Simulation summary

r2SCAN run on Zn2Pd4Ca in I4/mmm finished: density ρ = 8.597 g/cm^3, nearest-neighbor distance averaged over all atoms = 2.682 Å, a = 6.606 Å, lattice parameter c = 5.280 Å, average distance between Pd and its 11 nearest neighbours = 2.825 Å